Calculated properties

According to ωB97M-V//ωB97X-D3(BJ), the gas-phase ion-pair formation e⁻ + SiHFI2 → SiHFI⁺ + I⁻ + e⁻ (remark: not checked against measurements) has a thermochemical reaction threshold ΔE(0 K) of 7.87 eV.
At the B2GP-PLYP-D3(BJ)//ωB97X-D3(BJ) level, the gas-phase dissociative electron attachment e⁻ + ZnMe(NEt2) → ZnMe⁻ + NEt2 (remark: not checked against measurements) shows a thermochemical reaction threshold ΔE(0 K) of 2.33 eV.
At the r2SCAN-D4//ωB97X-D3(BJ) level, the dissociative (e, 2e) ionisation of an isolated Mn(allyl) molecule into allyl⁺ and atomic manganese (remark: not checked against measurements) shows a thermochemical reaction threshold ΔE(0 K) of 9.85 eV.
At the ωB97M-V//ωB97X-D3(BJ) level, the gas-phase dissociative electron attachment e⁻ + POCl → PCl + O⁻ (remark: not checked against measurements) shows a thermochemical reaction threshold ΔE(0 K) of 5.15 eV.
According to B2GP-PLYP-D3(BJ)//ωB97X-D3(BJ), the MoF$_2$Cl$_2$ + F⁻ channel of DEA to gaseous MoF$_3$Cl$_2$ (remark: not checked against measurements) has a thermochemical reaction threshold ΔE(0 K) of 0.36 eV.
According to PBE0-D3(BJ)//ωB97X-D3(BJ), the gas-phase dissociative electron attachment e⁻ + SiOF2 → SiF2⁻ + O (remark: not checked against measurements) has a thermochemical reaction threshold ΔE(0 K) of 4.66 eV.
According to ωB97M-V//ωB97X-D3(BJ), gas-phase Ru(C$_2$H$_4$)(CO)$_3$⁺ production via e⁻ + Ru(C$_2$H$_4$)(CO)$_4$ → Ru(C$_2$H$_4$)(CO)$_3$⁺ + CO + 2e⁻ (remark: not checked against measurements; far from the other functionals) has a thermochemical reaction threshold ΔE(0 K) of 8.38 eV.
According to r2SCAN-D4//ωB97X-D3(BJ), the gas-phase dissociative ionization e⁻ + WCl5(SMe) → WCl4(SMe) + Cl⁺ + 2 e⁻ (remark: not checked against measurements) has a thermochemical reaction threshold ΔE(0 K) of 15.15 eV.
According to PBE0-D3(BJ)//ωB97X-D3(BJ), the gas-phase ion-pair formation e⁻ + BO(OH) → B(OH)⁺ + O⁻ + e⁻ (remark: not checked against measurements) has a thermochemical reaction threshold ΔE(0 K) of 15.83 eV.
At the B2GP-PLYP-D3(BJ)//ωB97X-D3(BJ) level, the gas-phase DEA reaction YOCl + e⁻ → YO⁻ + Cl (remark: not checked against measurements) shows a thermochemical reaction threshold ΔE(0 K) of 3.42 eV.
At the CCSD(T)//ωB97X-D3(BJ) level, the gas-phase ion-pair formation e⁻ + Ga(O)H → GaH⁺ + O⁻ + e⁻ (remark: not checked against measurements) shows a thermochemical reaction threshold ΔE(0 K) of 11.52 eV.
At the ωB97M-V//ωB97X-D3(BJ) level, the gas-phase ion-pair formation e⁻ + Ir(acac)(C4H6) → Ir(C4H6)⁺ + acac⁻ + e⁻ (acac: acetylacetonato, ligand: butadiene) (remark: not checked against measurements) shows a thermochemical reaction threshold ΔE(0 K) of 8.67 eV.